MACE-MPA-0 (machine-learned potential) gives In$_2$GaAsSb$_2$ in I$\bar{4}$m2 a shear modulus (Hill average) of 20.96 GPa, a Young's modulus (Hill average) of 54.58 GPa, an elastic constant C11 of 79.61 GPa, an elastic constant C12 of 19.10 GPa, an elastic constant C13 of 38.12 GPa and an elastic constant C33 of 64.68 GPa. PET-MAD-S 1.6 (machine-learned potential) predicts that ZrRhAl$_5$ in P4/mmm has a shear modulus (Hill average) of 70.70 GPa, a Young's modulus (Hill average) of 173.9 GPa, an elastic constant C11 of 215.9 GPa, an elastic constant C12 of 46.48 GPa, an elastic constant C13 of 57.59 GPa and an elastic constant C33 of 210.3 GPa. PET-OMat-S (machine-learned potential) predicts that Cs$_2$MnI$_6$ in Fm$\bar{3}$m has a shear modulus (Hill average) of 2.93 GPa, a Young's modulus (Hill average) of 7.56 GPa, an elastic constant C11 of 8.86 GPa, an elastic constant C12 of 4.62 GPa, an elastic constant C44 of 3.64 GPa and a Poisson's ratio (Hill average) of 0.291. PET-OMat-S (machine-learned potential) predicts that NiPdSn$_8$ in C222 has a shear modulus (Hill average) of 19.54 GPa, a Young's modulus (Hill average) of 51.75 GPa, a highest zone-centre vibration of the computed cell of 169.1 cm⁻¹, an energy of mixing from PdSn4 and NiSn4 in the Ccce structure of -0.131 meV/atom, a Poisson's ratio (Hill average) of 0.324 and a longitudinal speed of sound in a polycrystal of 3.134 km/s. SevenNet-0 (machine-learned potential) predicts that Cs$_3$Tl$_2$GaO$_6$ in C2/m has a shear modulus (Hill average) of 14.69 GPa, a Young's modulus (Hill average) of 41.21 GPa, an energy of mixing from CsTlO2 and CsGaO2 in the R-3m structure of 4.141 meV/atom, a Poisson's ratio (Hill average) of 0.403, a longitudinal speed of sound in a polycrystal of 3.447 km/s and a transverse speed of sound in a polycrystal of 1.391 km/s. MACE-MPA-0 (machine-learned potential) gives KSO$_4$ in P$\bar{1}$ (remark: doubtful: it relaxed to a cell whose proportions differ from the given one's by over 8%) a shear modulus (Hill average) of 7.18 GPa, a Young's modulus (Hill average) of 18.58 GPa, a Poisson's ratio (Hill average) of 0.293, a longitudinal speed of sound in a polycrystal of 3.310 km/s, a transverse speed of sound in a polycrystal of 1.790 km/s and an elastic Debye temperature of 232.7 K. PET-OMat-S (machine-learned potential) gives SrPtSbAs in Amm2 a shear modulus (Hill average) of 21.42 GPa, a Young's modulus (Hill average) of 58.03 GPa, a highest zone-centre vibration of the computed cell of 179.5 cm⁻¹, a Poisson's ratio (Hill average) of 0.354, a longitudinal speed of sound in a polycrystal of 3.462 km/s and a transverse speed of sound in a polycrystal of 1.644 km/s. SevenNet-l3i5 (machine-learned potential) gives Cd$_2$Hg$_2$S$_3$Se in Pm a shear modulus (Hill average) of 14.75 GPa, a Young's modulus (Hill average) of 40.29 GPa, a Poisson's ratio (Hill average) of 0.366, a longitudinal speed of sound in a polycrystal of 3.398 km/s, a transverse speed of sound in a polycrystal of 1.564 km/s and an elastic Debye temperature of 173.7 K. PET-OMat-S (machine-learned potential) predicts that RuPt4Pd in P4/mmm has a shear modulus (Hill average) of 81.63 GPa, a Young's modulus (Hill average) of 219.3 GPa, an elastic constant C11 of 367.8 GPa, an elastic constant C12 of 154.2 GPa, an elastic constant C13 of 187.5 GPa and an elastic constant C33 of 306.6 GPa. MACE-MPA-0 (machine-learned potential) predicts that Hf$_3$ZnO in Cmcm has a shear modulus (Hill average) of 65.35 GPa, a Young's modulus (Hill average) of 172.9 GPa, a Poisson's ratio (Hill average) of 0.323, a longitudinal speed of sound in a polycrystal of 4.456 km/s, a transverse speed of sound in a polycrystal of 2.280 km/s and an elastic Debye temperature of 299.9 K. SevenNet-l3i5 (machine-learned potential) gives V2Fe3NiZn6 in I4mm a shear modulus (Hill average) of 44.70 GPa, a Young's modulus (Hill average) of 121.7 GPa, a highest zone-centre vibration of the computed cell of 277.9 cm⁻¹, an energy of mixing from VNi2Zn3 and VFe2Zn3 in the P4/mmm structure of 27.58 meV/atom, a Poisson's ratio (Hill average) of 0.362 and a longitudinal speed of sound in a polycrystal of 5.172 km/s. PET-OMat-S (machine-learned potential) gives Y$_4$TeSe$_2$ in R$\bar{3}$m a shear modulus (Hill average) of 31.48 GPa, a Young's modulus (Hill average) of 80.69 GPa, an elastic constant C11 of 101.4 GPa, an elastic constant C12 of 27.02 GPa, an elastic constant C13 of 50.83 GPa and an elastic constant C33 of 96.40 GPa. SevenNet-l3i5 (machine-learned potential) predicts that MgHgZn$_2$Se$_3$S in Cm has a shear modulus (Hill average) of 17.35 GPa, a Young's modulus (Hill average) of 46.70 GPa, a highest zone-centre vibration of the computed cell of 326.9 cm⁻¹, an energy of mixing from MgHgZn2Se4 and MgHgZn2S4 in the Cm structure of -9.039 meV/atom, a Poisson's ratio (Hill average) of 0.346 and a longitudinal speed of sound in a polycrystal of 3.790 km/s. MACE-MPA-0 (machine-learned potential) predicts that UNi$_4$Pt in R3m has a shear modulus (Hill average) of 67.94 GPa, a Young's modulus (Hill average) of 180.4 GPa, a highest zone-centre vibration of the computed cell of 315.1 cm⁻¹, an energy of mixing from UPt5 and UNi5 in the F-43m structure of -3.439 meV/atom, a Poisson's ratio (Hill average) of 0.328 and a longitudinal speed of sound in a polycrystal of 4.526 km/s. MACE-MPA-0 (machine-learned potential) predicts that Nb$_2$MoW$_5$ in Immm has a shear modulus (Hill average) of 122.0 GPa, a Young's modulus (Hill average) of 324.9 GPa, a highest zone-centre vibration of the computed cell of 248.9 cm⁻¹, an energy of mixing from NbMo3 and NbW3 in the Immm structure of 6.460 meV/atom, a Poisson's ratio (Hill average) of 0.331 and a longitudinal speed of sound in a polycrystal of 5.649 km/s. PET-OMAD-S (machine-learned potential) predicts that CsI$_2$ in C2/m has a shear modulus (Hill average) of 2.90 GPa, a Young's modulus (Hill average) of 7.72 GPa, a Poisson's ratio (Hill average) of 0.329, a longitudinal speed of sound in a polycrystal of 1.696 km/s, a transverse speed of sound in a polycrystal of 0.857 km/s and an elastic Debye temperature of 75.60 K. MACE-MPA-0 (machine-learned potential) gives Mn$_5$FePt$_2$Ni$_8$ in P$\bar{1}$ a shear modulus (Hill average) of 76.34 GPa, a Young's modulus (Hill average) of 197.0 GPa, a highest zone-centre vibration of the computed cell of 255.6 cm⁻¹, an energy of mixing from Fe3PtNi4 and Mn3PtNi4 in the C2/m structure of 0.260 meV/atom, a Poisson's ratio (Hill average) of 0.290 and a longitudinal speed of sound in a polycrystal of 5.093 km/s. PET-OMAD-S (machine-learned potential) gives Au$_5$Ag$_2$Cu in I4/mmm a shear modulus (Hill average) of 32.70 GPa, a Young's modulus (Hill average) of 91.21 GPa, an elastic constant C11 of 173.3 GPa, an elastic constant C12 of 135.0 GPa, an elastic constant C13 of 126.6 GPa and an elastic constant C33 of 174.7 GPa. rVV10 predicts that MgGa2Te4 in R-3m has a shear modulus (Hill average) of 13.34 GPa, a Young's modulus (Hill average) of 34.70 GPa, an elastic constant C11 of 54.65 GPa, an elastic constant C12 of 27.16 GPa, an elastic constant C13 of 12.93 GPa and an elastic constant C33 of 49.29 GPa. PET-OMAD-S (machine-learned potential) predicts that MoRh5Ga4 in P4/mmm has a shear modulus (Hill average) of 83.46 GPa, a Young's modulus (Hill average) of 220.6 GPa, an elastic constant C11 of 345.5 GPa, an elastic constant C12 of 117.0 GPa, an elastic constant C13 of 176.3 GPa and an elastic constant C33 of 237.2 GPa. HSE06 gives Sr$_4$P$_2$ClBr in P2/m a shear modulus (Hill average) of 19.52 GPa, a Young's modulus (Hill average) of 48.63 GPa, a Poisson's ratio (Hill average) of 0.246, a longitudinal speed of sound in a polycrystal of 4.062 km/s, a transverse speed of sound in a polycrystal of 2.358 km/s and an elastic Debye temperature of 247.4 K. PET-OMat-S (machine-learned potential) gives RbScTe$_2$ in R$\bar{3}$m a shear modulus (Hill average) of 17.56 GPa, a Young's modulus (Hill average) of 43.85 GPa, an elastic constant C11 of 53.35 GPa, an elastic constant C12 of 14.67 GPa, an elastic constant C13 of 18.00 GPa and an elastic constant C33 of 53.40 GPa. r2SCAN gives CdGaAsSe in R3m a shear modulus (Hill average) of 28.61 GPa, a Young's modulus (Hill average) of 74.14 GPa, an elastic constant C11 of 100.4 GPa, an elastic constant C12 of 37.37 GPa, an elastic constant C13 of 36.52 GPa and an elastic constant C33 of 125.4 GPa. SOGGA predicts that HgS in Cmc21 has a shear modulus (Hill average) of 15.51 GPa, a Young's modulus (Hill average) of 42.94 GPa, a Poisson's ratio (Hill average) of 0.384, a longitudinal speed of sound in a polycrystal of 3.278 km/s, a transverse speed of sound in a polycrystal of 1.422 km/s and an elastic Debye temperature of 163.2 K. Experiment gives HgS (cinnabar, P3121) a longitudinal speed of sound of 2.4 km/s and a transverse speed of sound of 1.27 km/s. Experiment gives HgS (phase not stated) a Debye temperature of 152 K (calorimetric, extrapolated to 0 K).